compound  case  theory  C–H bond length in the adsorbate [angstrom]  C–Si bond length in the adsorbate [angstrom]  Si–H bond length in the adsorbate [angstrom]
SiH<sub>3</sub>CH<sub>3</sub>/NiSi<sub>2</sub>(111) (Si termination, PF<sub>3</sub> precoverage 1.7 nm⁻²)  1.15 nm² of surface per periodic cell  rev-vdW-DF2  1.10  1.88  1.50